r2SCAN predicts that YVSi [P4/nmm] has a density of states at the Fermi level of 0.41 per eV per atom.
r2SCAN+rVV10 predicts that KPBr4 [P21/c] has a cell volume per atom of 32.9 Å³ per atom.
r2SCAN+rVV10 gives C3H10Cl5Hg2N [P-1] a mean Bader charge on nitrogen atoms of -1.08 e, a mean Bader charge on hydrogen atoms of 0.12 e, a mean Bader charge on mercury atoms of 0.89 e, a mean Bader charge on carbon atoms of 0.24 e and a mean Bader charge on chlorine atoms of -0.53 e.
r2SCAN gives Ta2GeB [P63/mmc] a density of states at the Fermi level of 0.43 per eV per atom.
r2SCAN+rVV10 gives GeTe2 [Ibam] an ε2^inter(3 eV) of 5.9 and an ε2^inter(5 eV) of 10.
r2SCAN gives Mg5In6Bi [Immm] a bare Drude plasma energy of 6.46 eV, a minimum unscreened plasma energy over polarizations of 5.92 eV, a lowest bulk plasmon energy of 11.54 eV, a −ε′/ε″ (633 nm) of 1.7, a solar absorptance of an opaque sample of 15 % and a daylight transmission at 10 nm thickness of 15 %.
r2SCAN predicts that GaCrTi3Se8 [R3m] has a ΔHf of -1.13 eV/atom.
r2SCAN shifted to the HSE06 gap gives Cu2(SO4)3 [R-3] a RI (long-wavelength limit) of 2.46, an optical dielectric constant of 6.08, an index of refraction at 589 nm of 2.77, a double refraction at long wavelengths of 0.037, a birefringence at 589 nm of 0.930 and an absorption threshold for vertical transitions at α = 1 μm⁻¹ of 1.72 eV.